Calculated properties

- Gd₀.₂₅Er₀.₇₅VO₄ [I4₁/amd, #141], disordered solid solution: DFT (r2SCAN) mean abs. μ_spin in Gd spheres (excl. Er 4f moments) 6.87 Bohr magnetons